DFT results

When C10H4F3NO2S (P21/c, monoclinic) (at 6 gigapascals) is calculated with HSE06+D3(BJ) (remark: doubtful), the directionally averaged hole effective mass (harmonic mean) is 3.984 m_0.

When IrF4 (Fdd2) is calculated with DFT-LDA, the N(E) within ~0.2 eV of EF is 0.745 states/eV per atom, the spin polarization near the Fermi level is -81.96 % and the maximum atom-resolved spin moment is 0.632 μB.

When SnMo3S7Te (P3m1, trigonal) (+1.5% [1-100]/[0001] shear strain) is calculated with r²SCAN+D3(BJ), the mean distance to the closest neighbouring atom is 2.466 angstrom, the d_min(S–first shell) is 2.415 angstrom and the distance from sulfur to the furthest atom in its first coordination sphere is 2.574 angstrom.

When PtPdNi6Si4 (Pm, monoclinic) is calculated with GGA-PBEsol, the V/N is 11.6 Å³/atom.

When CdGaBiTe (R3m, rhombohedral) (constrained to the CdGaSbTe lattice) is calculated with HSE03, the calculated E_gap is 0.00 eV.

When Ru2TaVO8 (Imm2, orthorhombic) ((010) in-plane biaxial strain of -1.2%) is calculated with HSE, the N(E) within ~0.4 eV of EF is 0.309 states/eV per atom.

We ran MS0 on La2AsTe (P63/mmc, hexagonal) and found that its V/N is 31.9 Å³/atom.

When C5H8NO3PS (P21/c, monoclinic) (at 1.5 gigapascals) is calculated with HSE06+D3(BJ), the calculated E_gap is 3.67 eV.

When PdPtGe2S6 (Cm, monoclinic) is calculated with r²SCAN+rVV10, the calculated direct gap Eg,dir is 1.512 eV.

We ran HSE06+D3(BJ) on C2N2O6S2 (C2/c, monoclinic) (at 6 gigapascals) (remark: without LO-TO splitting) and found that its ω_max(Γ) is 1809 cm⁻¹.

We ran HSEsol on KLaSiSe2S2 (P21) and found that its calculated E_gap is 3.42 eV.

We ran GGA-PBEsol on ordered Sn2.5Ge0.5N4 (R-3m, rhombohedral) and found that its directionally averaged hole effective mass (harmonic mean) is 0.789 m_0.

When CaLaGdCu6 (P6/mmm, hexagonal) is calculated with HISS, the calculated E_gap is 0.00 eV.

We ran r²SCAN on BaMgF2 (R-3m) and found that its ρ_calc is 3.542 g/cm3, its mean distance to the closest neighbouring atom is 2.158 angstrom, its length of lattice vector a is 4.306 angstrom, its length of lattice vector c is 17.49 angstrom and its average distance from the Mg site to its 2 nearest neighbors is 1.994 angstrom.

We ran LAK on IrSn2 (Fm-3m, cubic) ((001) in-plane biaxial strain of +0.8%) and found that its N(E) within ~0.2 eV of EF is 0.382 states/eV per atom and its Fermi-surface average of vF is 8.354 10⁵ m/s.

We ran rVV10 on C7H4F2Se (P21/m, monoclinic) (at 1 gigapascals) (remark: doubtful: the cell isn't fully relaxed) and found that its lowest optical phonon frequency at Γ (imaginary shown as negative) is 24.22 cm⁻¹.